Computed values

monoclinic C₁₄H₁₀F₂N₂ (P2₁/c) | r2SCAN+rVV10 | electric field gradient V_zz at N -9.94 ×10²¹ V/m² | EFG asymmetry parameter η at the N site 0.15 | magnitude of the N quadrupole coupling constant 4.91 MHz | N NQR frequency ν_NQR (highest line) 3.86 MHz | electric field gradient V_zz at F 26.9 ×10²¹ V/m² | EFG asymmetry parameter η at the F site 0.18
PdCuSn4 (I4/mcm) | r²SCAN | electric field gradient V_zz at Pd -0.89 ×10²¹ V/m² | EFG asymmetry parameter η at the Pd site 0.00 | magnitude of the Pd quadrupole coupling constant 14.2 MHz | Pd NQR frequency ν_NQR (highest line) 4.26 MHz | electric field gradient V_zz at Cu -1.78 ×10²¹ V/m² | EFG asymmetry parameter η at the Cu site 0.00
tetragonal Ga1 Mo1 O6 Sn1 (P4₂nm) | r2SCAN+U | electric field gradient V_zz at Mo 9.24 ×10²¹ V/m² | EFG asymmetry parameter η at the Mo site 0.82 | magnitude of the Mo quadrupole coupling constant 4.92 MHz | Mo NQR frequency ν_NQR (highest line) 1.34 MHz
hexagonal Br3 H4 Mg1 N1 (P6₃) | r2SCAN+rVV10 | electric field gradient V_zz at N 0.30 ×10²¹ V/m² | EFG asymmetry parameter η at the N site 0.00 | magnitude of the N quadrupole coupling constant 0.150 MHz | N NQR frequency ν_NQR (highest line) 0.113 MHz | electric field gradient V_zz at Mg -0.186 ×10²¹ V/m² | EFG asymmetry parameter η at the Mg site 0.00
tetragonal Ho2 O2 Sb1 (I4/mmm) | r²SCAN | electric field gradient V_zz at Sb -37.4 ×10²¹ V/m² | EFG asymmetry parameter η at the Sb site 0.00 | magnitude of the Sb quadrupole coupling constant 492 MHz | Sb NQR frequency ν_NQR (highest line) 147 MHz | electric field gradient V_zz at O 1.22 ×10²¹ V/m² | EFG asymmetry parameter η at the O site 0.00
cubic Co6 Si1 Y12 (Im3̄) | r²SCAN | electric field gradient V_zz at Y -5.04 ×10²¹ V/m² | EFG asymmetry parameter η at the Y site 0.22 | electric field gradient V_zz at Co 6.14 ×10²¹ V/m² | EFG asymmetry parameter η at the Co site 0.80 | magnitude of the Co quadrupole coupling constant 62.3 MHz | Co NQR frequency ν_NQR (highest line) 12.4 MHz
monoclinic Cr2 K2 Np1 S6 (C2/m) | r²SCAN | electric field gradient V_zz at K -2.78 ×10²¹ V/m² | EFG asymmetry parameter η at the K site 0.13 | magnitude of the K quadrupole coupling constant 4.05 MHz | K NQR frequency ν_NQR (highest line) 2.03 MHz | electric field gradient V_zz at Cr -0.60 ×10²¹ V/m² | EFG asymmetry parameter η at the Cr site 0.05
orthorhombic Ni1 Ti3 (Cmcm) | r²SCAN | electric field gradient V_zz at Ni -4.65 ×10²¹ V/m² | EFG asymmetry parameter η at the Ni site 0.30 | magnitude of the Ni quadrupole coupling constant 18.2 MHz | Ni NQR frequency ν_NQR (highest line) 9.23 MHz
Ba5Sr2In5 (R-3m) | r²SCAN | electric field gradient V_zz at Sr -1.55 ×10²¹ V/m² | EFG asymmetry parameter η at the Sr site 0.00 | magnitude of the Sr quadrupole coupling constant 11.4 MHz | Sr NQR frequency ν_NQR (highest line) 1.91 MHz
tetragonal Cs1 H4 N2 O2 P1 (P4₃2₁2) | r²SCAN | electric field gradient V_zz at O 7.56 ×10²¹ V/m² | EFG asymmetry parameter η at the O site 0.19 | magnitude of the O quadrupole coupling constant 4.68 MHz | O NQR frequency ν_NQR (highest line) 1.39 MHz | electric field gradient V_zz at N -7.49 ×10²¹ V/m² | EFG asymmetry parameter η at the N site 0.12
trigonal Al2 Co1 La3 O9 (P3̄m1) | r2SCAN+U | electric field gradient V_zz at Co 0.167 ×10²¹ V/m² | EFG asymmetry parameter η at the Co site 0.00 | magnitude of the Co quadrupole coupling constant 1.69 MHz | Co NQR frequency ν_NQR (highest line) 0.363 MHz | electric field gradient V_zz at Al 0.054 ×10²¹ V/m² | EFG asymmetry parameter η at the Al site 0.00
tetragonal Fe2 Zn1 (I4₁/amd) | r²SCAN | electric field gradient V_zz at Zn -2.01 ×10²¹ V/m² | EFG asymmetry parameter η at the Zn site 0.14 | magnitude of the Zn quadrupole coupling constant 5.93 MHz | Zn NQR frequency ν_NQR (highest line) 1.77 MHz
monoclinic Ag1 Mn1 O8 Se2 (C2/m) | r²SCAN | electric field gradient V_zz at Se -5.92 ×10²¹ V/m² | EFG asymmetry parameter η at the Se site 0.99
monoclinic Bi2 In2 P1 Sr2 (C2/m) | r2SCAN+rVV10 | electric field gradient V_zz at Sr 1.35 ×10²¹ V/m² | EFG asymmetry parameter η at the Sr site 0.68 | magnitude of the Sr quadrupole coupling constant 9.96 MHz | Sr NQR frequency ν_NQR (highest line) 1.60 MHz | electric field gradient V_zz at In -4.58 ×10²¹ V/m² | EFG asymmetry parameter η at the In site 0.03
orthorhombic I3 K1 Tl2 (Immm) | r2SCAN+rVV10 | electric field gradient V_zz at K -0.034 ×10²¹ V/m² | EFG asymmetry parameter η at the K site 0.25 | magnitude of the K quadrupole coupling constant 0.050 MHz | K NQR frequency ν_NQR (highest line) 0.025 MHz | electric field gradient V_zz at Tl -0.93 ×10²¹ V/m² | EFG asymmetry parameter η at the Tl site 0.22
tetragonal Al2 V1 Zn1 (P4/mmm) | r²SCAN | electric field gradient V_zz at V -2.25 ×10²¹ V/m² | EFG asymmetry parameter η at the V site 0.82 | magnitude of the V quadrupole coupling constant 2.83 MHz | V NQR frequency ν_NQR (highest line) 0.563 MHz | electric field gradient V_zz at Zn 3.21 ×10²¹ V/m² | EFG asymmetry parameter η at the Zn site 0.20